Computed values

compound & symmetry & case & theory & remark & surface energy γ [J/m²] \\
\hline
AcN$_{7}$P$_{2}$Si$_{2}$ & #31 & (111) face & r2SCAN & may be polar & 2.10 \\
Au5Sn & R32 & (11-20) surface & PBE & - & 0.52 \\